DFT results

formula	system	theory	Ge-O Wiberg bond order (bond to the leaving group)	intrinsic atomic orbital charge on the central Ge [e]	intrinsic atomic orbital charge on the leaving O [e]
first intermediate in the cleavage of the Ge–O bond of the GeO cluster model Ge(OH)-OGeOH by HCl in aqueous solution	3 further explicit waters, etchant at 1 mol/L, its parts already together, associative path; at this point: adduct	ωB97M-V/SMD//B3LYP-D4	0.80	0.91	-0.91
second intermediate in the aqueous cleavage of the Ge-O bond of Ge(OH)3-OSiH3 (a cluster model of SiGe's oxide) by water	2 further explicit waters, in pure water, associative path; at this point: adduct	ωB97M-V/SMD//B3LYP-D4	0.56	1.72	-1.02